Calculated properties

ScRhAu4 (C2/m, #12) was studied in DFT-r2SCAN, where its computed band gap equals 0.0 eV.
CuInI4 (I-4, #82) was studied in DFT-PBEsol (remark: without LO-TO splitting), where its ω_max(Γ) equals 172 1/cm.
Within DFT-PBEsol, SrZnAg (P-6m2, #187) is found to have a phonon-limited in-plane resistivity ρ_ab at 300 K of 12.06 micro-ohm cm, a phonon contribution to the c-axis resistivity at 300 K of 24.20 micro-ohm cm, a λ_ep of 0.371 and an electron mean free path at 300 K of 9.946 nm.
Within DFT-HSE06, InGaSb2 (Pmm2, #25) is found to have a N(E) within ~0.2 eV of E_F of 0.337 states/eV per atom.